First-principles data

IrSiSe (space group P21/c), 193Ir Mössbauer spectrum by r2SCAN → quadrupole splitting (QS) at the Ir site 2.25 mm/s, EFG tensor eigenvalue Vzz for Ir 14.5 ×10²¹ V/m², iridium electric field gradient (EFG) asymmetry parameter 0.22
monoclinic Sn2CoLa2 (space group C2/m) by r2SCAN → AFM–PM transition temperature TN 99 K, T_ord (mean field) 130 K, Curie–Weiss temperature 8.9 K, magnon band width 105 meV, maximum magnon velocity 39 km s⁻¹